Calculated properties

cubic perovskite CsCdF3 [Pm-3m], +3% biaxial strain in the (111) plane, other dimensions held by r²SCAN (remark: doubtful) -> hole mass (harmonic mean over directions) 1.176 m_e